Task: estimate the r2SCAN result for the H2O/2OH defect from one additional water molecule in amorphous In-Ga-Zn-O (cation composition 1:1:4) (charge 0, as two hydroxyls, with O bonded to Zn at 1.97 Å, Zn at 1.98 Å, Zn at 2.00 Å, and O bonded to Zn at 1.88 Å, Zn at 2.10 Å, Ga at 2.14 Å) (remark: a learned potential made the glass).
Answer: wavenumber of the highest harmonic normal mode of the defect in a frozen host 2790 cm⁻¹ and average Bader charge of those O atoms -1.31 e

Q: What does r2SCAN give for chlorine incorporated in place of oxygen in a low-density amorphous InGaZnO4 network (mass density 4.75 g/cm³) (charge -1, as a chloride ion, with two electrons trapped near it, with Cl bonded to Zn at 2.21 Å) (remark: a learned potential made the glass; the ion has left its site, so it's more like an interstitial near a neutral vacancy)?
A: The wavenumber of the highest harmonic normal mode of the defect in a frozen host is 281 cm⁻¹ and the q_Bader of that Cl is -0.67 e.

Task: estimate the r2SCAN result for F at an interstitial site in amorphous In-Ga-Zn oxide (In:Ga:Zn = 1:3:2 at. ratio) (total charge -1, fluoride configuration, F forming a 2.24 Å bond to In and a 2.26 Å bond to Ga) (remark: a learned potential made the glass).
Answer: wavenumber of the highest harmonic normal mode of the defect in a frozen host 286 cm⁻¹ and q_Bader of that F -0.82 e

Task: estimate the r2SCAN result for interstitial O in amorphous In-Ga-Zn oxide (In:Ga:Zn = 2:1:2) (charge -2, as an oxide ion, with O bonded to Ga at 1.90 Å, In at 2.13 Å, In at 2.17 Å) (remark: a learned potential made the glass).
Answer: wavenumber of the highest harmonic normal mode of the defect in a frozen host 560 cm⁻¹ and q_Bader of that O -1.32 e

Task: estimate the r2SCAN result for chlorine incorporated in place of oxygen in an amorphous Ga-Zn-O network (Ga-to-Zn ratio of 1 to 1) (charge +1, as a chloride ion, with Cl bonded to Ga at 2.26 Å, Zn at 2.33 Å) (remark: a learned potential made the glass).
Answer: wavenumber of the highest harmonic normal mode of the defect in a frozen host 316 cm⁻¹ and q_Bader of that Cl -0.65 e

Task: estimate the r2SCAN result for one Cl atom replacing one O atom in amorphous In-Ga-Zn oxide (In:Ga:Zn atomic ratio 3:1:1) (charge +1, as a chloride ion, with Cl bonded to In at 2.50 Å, Zn at 2.59 Å, In at 2.62 Å, Zn at 2.74 Å, In at 2.77 Å) (remark: a learned potential made the glass).
Answer: wavenumber of the highest harmonic normal mode of the defect in a frozen host 284 cm⁻¹ and q_Bader of that Cl -0.64 e

Q: What does r2SCAN give for O at an interstitial site in amorphous In-Ga-Zn oxide (In:Ga:Zn = 5:1:6 at. ratio) (charge -2, as an oxide ion, with O bonded to Zn at 1.87 Å, Zn at 1.94 Å, Zn at 1.99 Å, In at 2.40 Å) (remark: a learned potential made the glass)?
A: The wavenumber of the highest harmonic normal mode of the defect in a frozen host is 571 cm⁻¹ and the q_Bader of that O is -1.27 e.

Q: What does r2SCAN give for nitrogen incorporated in place of oxygen in an amorphous In-Ga-O network (In-to-Ga ratio of 1 to 2) (charge -1, as a nitride ion, with N bonded to Ga at 1.87 Å, In at 2.13 Å, Ga at 2.15 Å, In at 2.21 Å) (remark: a learned potential made the glass)?
A: The wavenumber of the highest harmonic normal mode of the defect in a frozen host is 703 cm⁻¹ and the q_Bader of that N is -1.55 e.